First-principles data

With r2SCAN meta-GGA, we obtain for an In atom (with a share of the trapped electrons; neighbours O at 2.11, 2.12 and 2.13 Å; nearest metal In at 2.68 Å; 2.64 Å from the defect) at an O vacancy holding one H (charge -1; as H on metal; the missing O was bonded to 1 In, 1 Ga and 1 Zn; nearest metals Ga at 1.8 Å, Zn at 1.9 Å, In at 2.6 Å, Ga at 2.8 Å and Ga at 3.4 Å) in low-density non-crystalline InGaZnO4 (mass density 5.53 g/cm³) (remark: not checked against measurements; a learned potential made the glass; metals trap two of the electrons, and in HSE06 such forms are almost never as stable as charge +1; without the cell's charged background, about 0.2 eV higher per unit of positive charge; with the core hole its sign may differ) an initial-state ΔBE(In 1s) vs. the In mean in the defect-free film of 0.57 eV and an In 1s BE shift (initial state only, same atom, defective minus pristine) of 0.34 eV.
Calculations on an In atom (with a share of the trapped electrons; neighbours O at 2.15, 2.20, 2.31 and 2.42 Å; nearest metal In at 2.81 Å; 1.83 Å from the defect) at an O vacancy (charge 0; the missing O was bonded to 2 In and 2 Zn; nearest metals In at 1.3 Å, In at 1.8 Å, Zn at 2.3 Å, Zn at 2.7 Å and Ga at 3.5 Å) in amorphous indium gallium zinc oxide with an atomic ratio of In:Ga:Zn = 2:1:1 with r2SCAN meta-GGA (remark: not checked against measurements; a learned potential made the glass; includes a lasting rearrangement of the glass; with the core hole its sign may differ) yield an initial-state ΔBE(In 1s) vs. the In mean in the defect-free film of 0.68 eV and an In 1s BE shift (initial state only, same atom, defective minus pristine) of 0.36 eV.
With r2SCAN meta-GGA, we obtain for an In atom (neighbours O at 2.12, 2.14, 2.21, 2.28 and 2.37 Å; H at 1.82 Å; nearest metal Zn at 3.06 Å; 1.82 Å from the defect) at interstitial H (charge -1; as H on metal; nearest metals In at 1.8 Å, In at 2.0 Å, Ga at 2.1 Å, In at 2.6 Å and In at 3.5 Å) in amorphous In-Ga-Zn oxide (In:Ga:Zn = 4:2:3) (remark: not checked against measurements; a learned potential made the glass; usually not the lowest form at this charge; without the cell's charged background, about 0.2 eV higher per unit of positive charge; with the core hole its sign may differ) an initial-state ΔBE(In 1s) vs. the In mean in the defect-free film of -0.04 eV and an In 1s BE shift (initial state only, same atom, defective minus pristine) of -0.21 eV.
Calculations on an In atom (bonded to 5 O; 3.86 Å from the defect) at interstitial H (charge +1; as a hydroxyl; nearest metals In at 2.6 Å, Zn at 2.7 Å, In at 2.7 Å, In at 2.7 Å and In at 2.8 Å) in amorphous indium gallium zinc oxide with an atomic ratio of In:Ga:Zn = 2:1:2 with r2SCAN meta-GGA (remark: not checked against measurements; a learned potential made the glass; without the cell's charged background, about 0.2 eV higher per unit of positive charge; with the core hole its sign may differ) yield an initial-state ΔBE(In 1s) vs. the In mean in the defect-free film of -0.43 eV and an In 1s BE shift (initial state only, same atom, defective minus pristine) of 0.08 eV.
With r2SCAN meta-GGA, we obtain for an In atom (bonded to 5 O; to 6 O without the defect; 3.09 Å from the defect) at interstitial H (charge +1; as a hydroxyl; nearest metals Ga at 2.4 Å, Zn at 2.7 Å, Zn at 2.8 Å, Zn at 2.9 Å and Ga at 3.0 Å) in amorphous indium gallium zinc oxide with an atomic ratio of In:Ga:Zn = 3:1:1 (remark: not checked against measurements; a learned potential made the glass; without the cell's charged background, about 0.2 eV higher per unit of positive charge; with the core hole its sign may differ) an initial-state ΔBE(In 1s) vs. the In mean in the defect-free film of 0.15 eV and an In 1s BE shift (initial state only, same atom, defective minus pristine) of 0.22 eV.
With r2SCAN meta-GGA, we obtain for an In atom (bonded to 6 O; 3.12 Å from the defect) at interstitial H (charge +1; as a hydroxyl; nearest metals Zn at 2.4 Å, Zn at 2.6 Å, Zn at 2.6 Å, Zn at 2.6 Å and Zn at 2.7 Å) in a-InZnO (In:Zn = 1:2) (remark: not checked against measurements; a learned potential made the glass; the structure isn't a minimum in HSE06; without the cell's charged background, about 0.2 eV higher per unit of positive charge; with the core hole its sign may differ) an initial-state ΔBE(In 1s) vs. the In mean in the defect-free film of 0.34 eV and an In 1s BE shift (initial state only, same atom, defective minus pristine) of 0.07 eV.
With r2SCAN meta-GGA, we obtain for an In atom (bonded to 4 O and 1 H; to 5 O without the defect; 2.22 Å from the defect) at an O vacancy holding two H (charge 0; as two H on metals; the missing O was bonded to 4 In; nearest metals In at 2.1 Å, In at 2.2 Å, In at 2.2 Å, In at 2.3 Å and Zn at 3.5 Å) in a-InZnO (In:Zn = 1:1) (remark: not checked against measurements; a learned potential made the glass; with the core hole its sign may differ) an initial-state ΔBE(In 1s) vs. the In mean in the defect-free film of 0.13 eV and an In 1s BE shift (initial state only, same atom, defective minus pristine) of 0.33 eV.
Calculations on an In atom (bonded to 5 O; to 6 O without the defect; 2.28 Å from the defect) at an O vacancy holding one H (charge +1; as H on metal; the missing O was bonded to 1 In and 2 Ga; nearest metals Ga at 1.8 Å, In at 2.3 Å, Ga at 2.7 Å, In at 3.6 Å and In at 3.6 Å) in amorphous indium gallium zinc oxide with an atomic ratio of In:Ga:Zn = 4:1:1 with r2SCAN meta-GGA (remark: not checked against measurements; a learned potential made the glass; without the cell's charged background, about 0.2 eV higher per unit of positive charge; with the core hole its sign may differ) yield an initial-state ΔBE(In 1s) vs. the In mean in the defect-free film of 0.50 eV and an In 1s BE shift (initial state only, same atom, defective minus pristine) of 0.32 eV.
Calculations on an In atom (bonded to 5 O; 3.59 Å from the defect) at interstitial H (charge -1; as a hydroxyl; nearest metals Ga at 2.4 Å, In at 2.6 Å, In at 2.7 Å, Zn at 3.3 Å and In at 3.6 Å) in amorphous indium gallium zinc oxide with an atomic ratio of In:Ga:Zn = 3:1:2 with r2SCAN meta-GGA (remark: not checked against measurements; a learned potential made the glass; it may ionize in a larger cell; metals trap two of the electrons, and in HSE06 such forms are almost never as stable as charge +1; without the cell's charged background, about 0.2 eV higher per unit of positive charge; with the core hole its sign may differ) yield an initial-state ΔBE(In 1s) vs. the In mean in the defect-free film of -0.39 eV and an In 1s BE shift (initial state only, same atom, defective minus pristine) of 0.00 eV.
With r2SCAN meta-GGA, we obtain for an In atom (bonded to 5 O; to 6 O without the defect; 2.52 Å from the defect) at interstitial H (charge -1; as H on metal; nearest metals In at 1.8 Å, In at 2.5 Å, In at 2.9 Å, In at 3.2 Å and Zn at 3.3 Å) in amorphous indium gallium zinc oxide with an atomic ratio of In:Ga:Zn = 2:1:3 (remark: not checked against measurements; a learned potential made the glass; usually not the lowest form at this charge; without the cell's charged background, about 0.2 eV higher per unit of positive charge; with the core hole its sign may differ) an initial-state ΔBE(In 1s) vs. the In mean in the defect-free film of 0.38 eV and an In 1s BE shift (initial state only, same atom, defective minus pristine) of 0.03 eV.
Calculations on an In atom (bonded to 6 O; to 5 O without the defect; 3.74 Å from the defect) at an O vacancy (charge +2; the missing O was bonded to 4 In; nearest metals In at 2.1 Å, In at 2.3 Å, In at 2.7 Å, In at 2.9 Å and In at 3.2 Å) in amorphous In-Ga-Zn oxide (In:Ga:Zn = 10:1:1) with r2SCAN meta-GGA (remark: not checked against measurements; a learned potential made the glass; without the cell's charged background, about 0.2 eV higher per unit of positive charge; with the core hole its sign may differ) yield an initial-state ΔBE(In 1s) vs. the In mean in the defect-free film of 0.01 eV and an In 1s BE shift (initial state only, same atom, defective minus pristine) of -0.30 eV.
With r2SCAN meta-GGA, we obtain for an In atom (bonded to 5 O; to 6 O without the defect; 2.99 Å from the defect) at interstitial H (charge -1; as a hydroxyl; nearest metals In at 2.6 Å, In at 2.7 Å, In at 2.8 Å, In at 2.9 Å and In at 3.0 Å) in In2O3 in the amorphous state (remark: not checked against measurements; a learned potential made the glass; metals trap two of the electrons, and in HSE06 such forms are almost never as stable as charge +1; includes a lasting rearrangement of the glass; without the cell's charged background, about 0.2 eV higher per unit of positive charge; with the core hole its sign may differ) an initial-state ΔBE(In 1s) vs. the In mean in the defect-free film of -0.42 eV and an In 1s BE shift (initial state only, same atom, defective minus pristine) of -0.06 eV.